WMoN$_2$ in P3m1, (0001) in-plane biaxial strain of -3% | GGA-PBE | density of states within about 0.2 eV of the Fermi energy 0.354 states/eV per atom | strain energy per atom 45.80 meV per atom | average in-plane stress (tensile positive) -25.12 GPa